Calculated properties

Compound  Space group  Method  Result
O8 Rb2 Se2 Sn1  R3̄m  r2SCAN meta-GGA  volumetric mass density 4.56 g/cm³; energy above the convex hull of competing phases 184 meV/atom; atomisation energy per atom 3.76 eV atom⁻¹
In2 S8 Zn5  I4̄m2  r2SCAN meta-GGA  modulus of rigidity (G) 29 GPa; Young's modulus E 74 GPa